Computed values

amorphous SiO2 with 4.1×10¹⁴ OH/cm², reaction OH* + HCOOH → O2CH* + H2O, cell footprint 1.45 nm² by r2SCAN+rVV10 (remark: one patch of a glass that a learned potential made; other bonds change too; the slab has a lower form) -> length of the new Si-O bond in the product 1.68 angstrom